Formula; System; Functional; Remark; Solute binding energy at the most stable site relative to a substitutional site in bulk MoSi₂, negative if bound [eV]
Sb substituting for Si at the tetragonal MoSi₂(110)/Ti-terminated TiN(111) coincidence interface; interfacial solute density of one atom per 0.71 nm², 4:9 surface cells in coincidence at 0.1°, TiN side strained by 0.9% and 0.6%; r2SCAN meta-GGA; "not checked against measurements; an idealized interface, with no sites tried inside the TiN"; -0.50